Calculated properties

binary-encounter-Bethe (BEB) theory on Hartree-Fock orbitals with an ωB97M-V threshold predicts that gaseous SiH3(iPr-amd) (name: (N,N'-diisopropylacetamidinato)silane) (remark: not checked against measurements) has a Maxwell-averaged electron ionisation rate coefficient ⟨σv⟩ at Te = 2 eV of 6.5e-16 m³/s, a Maxwell-averaged electron ionisation rate coefficient ⟨σv⟩ at Te = 3 eV of 4.9e-15 m³/s, a Maxwell-averaged electron ionisation rate coefficient ⟨σv⟩ at Te = 5 eV of 3.3e-14 m³/s and a Maxwell-averaged electron ionisation rate coefficient ⟨σv⟩ at Te = 10 eV of 1.8e-13 m³/s.

r2SCAN gives an As atom occupying an O lattice site (As_{O}) in β-Ga2O3 in C2/m (O site, CN = 3 (Ga), d_avg = 1.91 Å, M = 0 μB (q = +1), 1 μB (q = 0), metastable at q = +1) (remark: a lower electronic state was found; one charge is never the lowest (negative U); one vibration describes it poorly; such values missed their lab check) a mean number of phonons emitted (Huang–Rhys factor) on relaxing in charge state +1 from the charge 0 geometry of 31, a ħω_eff, charge state q = +1, along the +1/0 configuration coordinate of 42 meV and a ħω_eff, charge state q = 0, along the +1/0 configuration coordinate of 38 meV.

PBEsol + Landauer transport gives Co substituting for Cu at the (211) twin boundary in θ-CuAl2 (1.36 solute atoms per nm²) (remark: the same calculation in r2SCAN missed its lab check on pure metals' clean boundaries; may include another fault beside the boundary; may not be converged) an excess specific resistance relative to the clean boundary of 0.040 fΩ m², an area-specific resistance of 0.907 fΩ m², an electron reflection coefficient R (mean) of 47.2 % and a specific Landauer conductance (per unit area) of 0.5206 ×10¹⁵ S/m².

r2SCAN+rVV10//rev-vdW-DF2 gives the conversion of adsorbed Rh(C2H5)(PF3)2 and adsorbed hydrogen into adsorbed Rh(PF3)2 and adsorbed C2H6 on Al/Rh-terminated RhAl(110) (remark: this method puts whole depositions too far uphill) an energy of reaction with all species adsorbed separately of -0.66 eV.